Calculated properties

Task: estimate the r2SCAN meta-GGA result for hexagonal V<sub>4</sub>ZnC<sub>2</sub>As (P-6m2, #187).
Answer: V<sub>zz</sub>(As) -10.3 ×10²¹ V/m², EFG asymmetry (As) 0.00, magnitude of the As quadrupole coupling constant 77.3 MHz and highest NQR transition frequency for As 38.7 MHz

Task: estimate the r²SCAN+rVV10 result for orthorhombic FrLi<sub>2</sub>As (Pmmn, #59).
Answer: V<sub>zz</sub>(Fr) -23.5 ×10²¹ V/m², EFG asymmetry (Fr) 0.21, V<sub>zz</sub>(Li) 0.31 ×10²¹ V/m², EFG asymmetry (Li) 0.00, magnitude of the Li quadrupole coupling constant 0.298 MHz and highest NQR transition frequency for Li 0.149 MHz

Q: What does r²SCAN+rVV10 give for triclinic C<sub>12</sub>H<sub>16</sub>Cl<sub>2</sub>CuN<sub>4</sub>O<sub>8</sub> (P-1, #2)?
A: The V<sub>zz</sub>(Cu) is -5.90 ×10²¹ V/m², the EFG asymmetry (Cu) is 0.35, the magnitude of the Cu quadrupole coupling constant is 31.4 MHz, the highest NQR transition frequency for Cu is 16.0 MHz, the V<sub>zz</sub>(Cl) is -0.52 ×10²¹ V/m² and the EFG asymmetry (Cl) is 0.66.

Q: What does r²SCAN+rVV10 give for monoclinic BaPdZrTe<sub>3</sub> (P2<sub>1</sub>/m, #11)?
A: The V<sub>zz</sub>(Ba) is -4.00 ×10²¹ V/m², the EFG asymmetry (Ba) is 0.93, the magnitude of the Ba quadrupole coupling constant is 22.8 MHz, the highest NQR transition frequency for Ba is 12.9 MHz, the V<sub>zz</sub>(Pd) is 2.04 ×10²¹ V/m² and the EFG asymmetry (Pd) is 0.46.

Task: estimate the r2SCAN meta-GGA result for tetragonal Ca<sub>2</sub>MnPd<sub>4</sub>Ge<sub>3</sub> (P-4m2, #115).
Answer: V<sub>zz</sub>(Ca) 0.82 ×10²¹ V/m², EFG asymmetry (Ca) 0.57, magnitude of the Ca quadrupole coupling constant 0.810 MHz, highest NQR transition frequency for Ca 0.168 MHz, V<sub>zz</sub>(Mn) 1.77 ×10²¹ V/m² and EFG asymmetry (Mn) 0.00

Task: estimate the r2SCAN meta-GGA result for tetragonal CsH<sub>4</sub>F<sub>5</sub> (I4<sub>1</sub>/a, #88).
Answer: V<sub>zz</sub>(Cs) 0.87 ×10²¹ V/m², EFG asymmetry (Cs) 0.00, magnitude of the Cs quadrupole coupling constant 0.072 MHz, highest NQR transition frequency for Cs 0.015 MHz, V<sub>zz</sub>(H) 2.91 ×10²¹ V/m² and EFG asymmetry (H) 0.01

Task: estimate the r2SCAN meta-GGA result for rhombohedral Pd<sub>8</sub>AuSn<sub>6</sub> (R-3, #148).
Answer: V<sub>zz</sub>(Sn) -4.53 ×10²¹ V/m² and EFG asymmetry (Sn) 0.32

Task: estimate the r²SCAN+rVV10 result for cubic FrSnBr<sub>3</sub> (Pm-3m, #221).
Answer: V<sub>zz</sub>(Fr) 0.00 ×10²¹ V/m², V<sub>zz</sub>(Sn) 0.00 ×10²¹ V/m², V<sub>zz</sub>(Br) 23.2 ×10²¹ V/m², EFG asymmetry (Br) 0.00, magnitude of the Br quadrupole coupling constant 173 MHz and highest NQR transition frequency for Br 86.4 MHz